Computed values

1. B$_{2}$Ir$_{5}$La$_{2}$ (space group R$\bar{3}$m, No. 166): DFT (r2SCAN) worst-axis ρ$_{0λ}$ 32.6 ×10⁻¹⁶ Ω m²
2. Au$_{6}$BiPd$_{2}$ (space group C2/m, No. 12): DFT (r2SCAN) worst-axis ρ$_{0λ}$ 19.7 ×10⁻¹⁶ Ω m²
3. La$_{4}$Sc (space group I4/mmm, No. 139): DFT (r2SCAN) worst-axis ρ$_{0λ}$ 32.3 ×10⁻¹⁶ Ω m², degree of transport spin polarisation 15 %
4. NiPS (space group P2$_{1}$/c, No. 14): DFT (r2SCAN) worst-axis ρ$_{0λ}$ 69.1 ×10⁻¹⁶ Ω m²
5. GeSc$_{2}$Te (space group R3m, No. 160): DFT (r2SCAN) worst-axis ρ$_{0λ}$ 81.2 ×10⁻¹⁶ Ω m²
6. BCo$_{6}$Si$_{2}$ (space group P$\bar{6}$2m, No. 189): DFT (r2SCAN) worst-axis ρ$_{0λ}$ 109 ×10⁻¹⁶ Ω m²
7. GaTe$_{4}$Zr$_{2}$ (space group P2/m, No. 10): r²SCAN+rVV10 worst-axis ρ$_{0λ}$ 89.9 ×10⁻¹⁶ Ω m²
8. Al$_{2}$Ga$_{3}$Zn$_{2}$ (space group Immm, No. 71): DFT (r2SCAN) worst-axis ρ$_{0λ}$ 12.6 ×10⁻¹⁶ Ω m²
9. Ba$_{2}$Sr$_{2}$Zn$_{3}$ (space group R$\bar{3}$m, No. 166): DFT (r2SCAN) worst-axis ρ$_{0λ}$ 25.1 ×10⁻¹⁶ Ω m², degree of transport spin polarisation -1 %
10. C$_{3}$NSe$_{4}$Y$_{8}$ (space group R$\bar{3}$m, No. 166): DFT (r2SCAN) worst-axis ρ$_{0λ}$ 44.6 ×10⁻¹⁶ Ω m²
11. AlIn$_{2}$Y$_{3}$ (space group Cmmm, No. 65): DFT (r2SCAN) worst-axis ρ$_{0λ}$ 26.5 ×10⁻¹⁶ Ω m²
12. LaAgZn2 (space group Pnma): DFT (r2SCAN) worst-axis ρ$_{0λ}$ 22.3 ×10⁻¹⁶ Ω m²